DFT results

amorphous In-Ga mixed oxide with a molar In-to-Ga ratio of 1:5, O atom (bonded to 1 In and 2 Ga; 2.52 Å from the defect) at interstitial H (charge -1; as H on metal; nearest metals In at 1.7 Å, Ga at 2.3 Å, Ga at 2.7 Å, Ga at 2.9 Å and Ga at 3.0 Å) by HSE06 on r2SCAN geometries (remark: such values missed their lab check; a learned potential made the glass; usually not the lowest form at this charge; includes a lasting rearrangement of the glass; the sign means little, as η is near 1) => ¹⁷O quadrupole coupling constant (C_Q) -5.14 MHz